Simulation summary

1. VCoSi [#186], (11-20)-oriented surface, d_slab = 3.9 Å: r²SCAN mean nearest-neighbour (NN) spacing 2.307 Å, slab thickness between the outermost nuclei 2.499 Å, minimum interatomic distance 2.293 Å
2. Sr6SeTe5 [#12], substitutional Cl impurity at the Te site (Cl_Te) (site 1 of 3), substitution level 1/15: HSE06 theoretical widest gap in the density of states around EF 2.538 eV, theoretical energy gap between occupied and unoccupied states 0.000 eV